Crystal	Case	Functional	Remark	Initial-state O 1s binding-energy shift (relative to its element's mean in the defect-free film) [eV]	Initial-state O 1s binding-energy shift (relative to the same atom without the defect) [eV]
reduced-density amorphous InGaZnO4 (ρ = 5.53 g cm⁻³)	O atom (bonded to 2 In and 1 Ga; 2.95 Å from the defect) at an O vacancy (charge +2; the missing O was bonded to 1 In, 1 Ga and 2 Zn; nearest metals Ga at 2.4 Å, In at 2.5 Å, Zn at 2.5 Å, Zn at 2.8 Å and Ga at 3.2 Å)	DFT-r2SCAN	not checked against measurements; a learned potential made the glass; without the cell's charged background, about 0.2 eV higher per unit of positive charge; with the core hole its sign may differ	-0.24	0.19